Calculated properties

Task: estimate the HSE06@PBE result for an AlGaO3(11-20) slab (R3c, #161) (7.3 Å film).
Answer: conduction band minimum below the vacuum level 4.4 eV

Q: What does MACE-MPA-0 (machine-learned potential) give for calcium replacing scandium (CaSc) in ScLuSi2O7 (C2, #5) (1 in 4)?
A: The energy of substitution is 2.3 eV.